First-principles data

According to MACE-MPA-0 (machine-learned potential), CuSe (Fm-3m) has an energy relative to the P63/mmc phase of 70.71 meV atom⁻¹.

According to DFT (PBE), In2GaAlN4 (Pc) (-1.6% biaxial strain in the (001) plane) has an atomic volume of 13.2 Å³/atom.